Calculated properties

Sr-doped polar orthorhombic ZrO2 (Pca2₁) with Sr on 3.12% of cation sites and charge-compensating vacancies on 1.56% of O sites, Zr31SrO63 SQS (one configuration), (111) film strained biaxially by -1%, collective polarization reversal, o-t-o path by r2SCAN+rVV10 (remark: this method missed its lab check; real films switch at far lower fields) -> intrinsic coercive field from the path's steepest slope (forward) 8.5 MV/cm, intrinsic coercive field from the path's steepest slope (backward) 4.7 MV/cm
wurtzite-structure AlN containing 6.25 at.% zinc and 2.08 at.% molybdenum relative to total cations, fully relaxed, one Al44Zn3MoN48 SQS, uniform switching through the layered hexagonal (P6_3/mmc) structure by LDA (remark: the same calculation in r2SCAN+rVV10 missed its lab check; real films switch at far lower fields) -> intrinsic coercive field from the path's steepest slope (forward) 24.4 MV/cm, intrinsic coercive field from the path's steepest slope (backward) 25.2 MV/cm
wurtzite-structure AlN containing 8.33 at.% zinc and 8.33 at.% silicon relative to total cations, fully relaxed, one Al40Zn4Si4N48 SQS, uniform switching through the layered hexagonal (P6_3/mmc) structure by PBEsol (remark: the same calculation in r2SCAN+rVV10 missed its lab check; real films switch at far lower fields) -> intrinsic coercive field from the path's steepest slope (forward) 29.5 MV/cm, intrinsic coercive field from the path's steepest slope (backward) 30.2 MV/cm
polar orthorhombic (Pca21) HfO2 with Al on 6.25% of the cation sites, Sc on 6.25% of the cation sites and compensating vacancies on 3.12% of the O sites, stress-free, one quasi-random Hf28Al2Sc2O62 cell, uniform polarization reversal with oxygen crossing the cation planes, through Pbcm by r2SCAN+rVV10 (remark: this method missed its lab check; real films switch at far lower fields) -> intrinsic coercive field from the path's steepest slope (forward) 17.5 MV/cm, intrinsic coercive field from the path's steepest slope (backward) 15.1 MV/cm
GaN (wurtzite), (0001) thin film, in-plane biaxial strain -1%, homogeneous ferroelectric switching along the path through the planar h-BN-like configuration by PBEsol (remark: the same calculation in r2SCAN+rVV10 missed its lab check; real films switch at far lower fields) -> intrinsic coercive field from the path's steepest slope (forward) 48.9 MV/cm, intrinsic coercive field from the path's steepest slope (backward) 48.9 MV/cm
Pca21-phase HfO2 doped with 3.12% Y and 3.12% Sc (cation-site basis) and containing 1.56% compensating O vacancies (O-site basis), stress-free, single Hf30YScO63 special quasirandom structure, collective polarization reversal through the Pbcm intermediate with oxygen crossing the cation planes by r²SCAN (remark: the same calculation in r2SCAN+rVV10 missed its lab check; real films switch at far lower fields) -> intrinsic coercive field from the path's steepest slope (forward) 19.0 MV/cm, intrinsic coercive field from the path's steepest slope (backward) 19.0 MV/cm
wurtzite AlN with Lu on 33.3% of the cation sites, (0001) film at +3% biaxial strain, one quasi-random Al32Lu16N48 cell, uniform polarization reversal through the layered hexagonal structure by PBEsol (remark: the same calculation in r2SCAN+rVV10 missed its lab check; real films switch at far lower fields) -> intrinsic coercive field from the path's steepest slope (forward) 13.9 MV/cm, intrinsic coercive field from the path's steepest slope (backward) 13.9 MV/cm
Pca21-phase Hf0.5Zr0.5O2 doped with 6.25% Al and 3.12% Ge (cation-site basis) and containing 1.56% compensating O vacancies (O-site basis), stress-free, single Zr15Hf14Al2GeO63 special quasirandom structure, collective polarization reversal through the Pbcm intermediate with oxygen crossing the cation planes by LDA (remark: the same calculation in r2SCAN+rVV10 missed its lab check; real films switch at far lower fields) -> intrinsic coercive field from the path's steepest slope (forward) 19.0 MV/cm, intrinsic coercive field from the path's steepest slope (backward) 17.0 MV/cm